DFT results

Q: What does r2SCAN+rVV10 give for BaMgPt (space group P4/nmm)?
A: The magnetic moment is 0.0 μB per atom.

Q: What does DFT (r2SCAN) give for Th2Ru2Al (space group Immm)?
A: The magnetic moment is 0.0 μB per atom.